First-principles data

Calculations on Mo self-diffusion along the coincidence interface of Mo(110) with Ru(0001) (surface cell ratio 15:16, misorientation 24.7°, Ru strain ε1 = 3%, ε2 = 0.9%) with DFT-r2SCAN (remark: this method missed its lab check; an idealized interface; metastable, as the host can rebuild around the defect; may depend on the cell's width) yield an E$_{m}$(Mo_i) along [$\bar{1}$11], self-interstitial of 1.31 eV and an E$_{m}$(Mo_i) along [1$\bar{1}$2], self-interstitial of 1.31 eV.